Task: estimate the r²SCAN result for RuDy4Te (space group Pnma).
Answer: lowest E_f (antisite pair) 1.83 eV

Q: What does r²SCAN give for Ag2MgGeSe4 (space group I-4) (elements: metals)?
A: The lowest E_f (antisite pair) is 0.27 eV.

Q: What does r²SCAN give for Al2Fe3Ge (space group P63/mmc)?
A: The lowest E_f (antisite pair) is 0.96 eV.

Q: What does r²SCAN give for InGeSe3 (space group P-31m) (elements: metals)?
A: The lowest E_f (antisite pair) is 1.89 eV.

Task: estimate the r²SCAN result for CdPr3N (space group Pm-3m).
Answer: lowest E_f (antisite pair) 2.91 eV

Q: What does r²SCAN give for CuTmSb2 (space group P4/nmm) (remark: another defect is cheaper)?
A: The lowest E_f (antisite pair) is 2.94 eV.

Task: estimate the r²SCAN result for Cd2Ag (space group Fm-3m).
Answer: lowest E_f (antisite pair) 0.44 eV

Q: What does r²SCAN give for Cd9Hg2Sr (space group I41/amd)?
A: The lowest E_f (antisite pair) is -0.01 eV.

Q: What does r²SCAN+rVV10 give for Sb2AsSe2 (space group C2/m) (elements: metals)?
A: The lowest E_f (antisite pair) is 0.03 eV.

Q: What does r²SCAN+rVV10 give for GaZnAgTe3 (space group C2221) (elements: metals)?
A: The lowest E_f (antisite pair) is 0.20 eV.

Task: estimate the r²SCAN+rVV10 result for Mg2La2Sb3 (space group C2/m) (remark: another defect is cheaper).
Answer: lowest E_f (antisite pair) 1.62 eV

Task: estimate the r²SCAN result for Fe2Ta (space group P63/mmc).
Answer: lowest E_f (antisite pair) 0.87 eV

Task: estimate the r²SCAN result for Al2AsP (space group P-4m2).
Answer: lowest E_f (antisite pair) 4.98 eV

Q: What does r²SCAN give for AlFe5Si4 (space group C2/m) (elements: metals)?
A: The lowest E_f (antisite pair) is 0.03 eV.

Q: What does r²SCAN give for CdMg4Te5 (space group P3m1)?
A: The lowest E_f (antisite pair) is 0.00 eV.

Task: estimate the r²SCAN result for half-Heusler SnPdTi (remark: another defect is cheaper).
Answer: lowest E_f (antisite pair) 3.53 eV

Q: What does r²SCAN give for Ag6SrSi2 (space group P4/mmm)?
A: The lowest E_f (antisite pair) is 0.81 eV.

Q: What does r²SCAN give for Al2MgGeN4 (space group I-42m)?
A: The lowest E_f (antisite pair) is 0.44 eV.

Q: What does HSE06 give for wurtz-stannite ZnCu2SiS4?
A: The lowest E_f (antisite pair) is 0.24 eV.

Q: What does r²SCAN give for CuNbTe2 (space group P21/m) (remark: another defect is cheaper)?
A: The lowest E_f (antisite pair) is 2.29 eV.

Q: What does r²SCAN give for Ta5Mo3 (space group Im-3m) (elements: metals)?
A: The lowest E_f (antisite pair) is -0.27 eV.

Q: What does r²SCAN give for beta-V4As3 (remark: another defect is cheaper)?
A: The lowest E_f (antisite pair) is 4.60 eV.

Task: estimate the r²SCAN+U result for Ni2GeO4 (space group Fd-3m).
Answer: lowest E_f (antisite pair) 2.69 eV

Task: estimate the r²SCAN result for Ta2MgN4 (space group Cmcm).
Answer: lowest E_f (antisite pair) 0.84 eV

Q: What does r²SCAN give for Al4Pd4La3 (space group Immm)?
A: The lowest E_f (antisite pair) is 1.33 eV.

Task: estimate the r²SCAN result for Ge3Te4 (space group R-3m).
Answer: lowest E_f (antisite pair) 0.72 eV

Task: estimate the r²SCAN+U result for tetragonal spinel TiMn2O4.
Answer: lowest E_f (antisite pair) 0.63 eV

Q: What does r²SCAN give for MnP-type FeAs (space group Pnma)?
A: The lowest E_f (antisite pair) is 5.02 eV.

Q: What does r²SCAN give for Al2Te2Se (space group Imm2)?
A: The lowest E_f (antisite pair) is 4.62 eV.

Q: What does r²SCAN+rVV10 give for BeZnTe2 (space group P-4m2)?
A: The lowest E_f (antisite pair) is -0.08 eV.

Task: estimate the r²SCAN+rVV10 result for InCdAgSe3 (space group I-42d) (elements: metals).
Answer: lowest E_f (antisite pair) 0.22 eV

Task: estimate the r²SCAN+rVV10 result for BiScTe3 (space group P21/m) (elements: metals).
Answer: lowest E_f (antisite pair) 0.04 eV